Formula  Space group  Method  Result  lab value
Mn6Zn2BN  Fm-3m  DFT-r2SCAN  D_calc 6.29 g/cm3; energy relative to competing phases 85 meV per atom; atomization energy per atom 3.58 eV per atom; density of states at the Fermi level 0.40 per eV per atom  -
dialuminum triselenide  P61  DFT-r2SCAN  D_calc 3.81 g/cm3; atomization energy per atom 3.96 eV per atom  Al2Se3 (defect wurtzite, P63mc): density = 3.91 g/cm³; Al2Se3 (phase not stated): cohesive energy = 3.93 eV per atom (heats of formation)
NiIrAs2Se2  P21  DFT-r2SCAN  D_calc 8.93 g/cm3; energy relative to competing phases 40 meV per atom; atomization energy per atom 4.18 eV per atom; density of states at the Fermi level 0.47 per eV per atom  -
NiHf(BO3)2  Pnn2  r2SCAN+U  D_calc 5.84 g/cm3; energy relative to competing phases 171 meV per atom  -
Co5Pt4Ga3  C2/m  DFT-r2SCAN  D_calc 13.54 g/cm3; energy relative to competing phases 113 meV per atom; atomization energy per atom 4.85 eV per atom; density of states at the Fermi level 0.51 per eV per atom  -
KTlYInSe4  P2/m  DFT-r2SCAN  D_calc 5.56 g/cm3; energy relative to competing phases 53 meV per atom; atomization energy per atom 3.76 eV per atom  -
RbNdMo2O8  Pbcn  r2SCAN+rVV10  D_calc 4.63 g/cm3; energy relative to competing phases 10 meV per atom  -
Y2MgPdO6  P21/c  DFT-r2SCAN  D_calc 5.90 g/cm3; energy relative to competing phases 10 meV per atom; atomization energy per atom 5.84 eV per atom  -